Calculated properties

With r2SCAN, we obtain for Sr4CrO6 (R-3c, #167) a volume per atom of 14.5 Å³ per atom.
Calculations on HfRuTe4 (Pnma, #62) with r²SCAN+rVV10 yield a volume per atom of 26.4 Å³ per atom.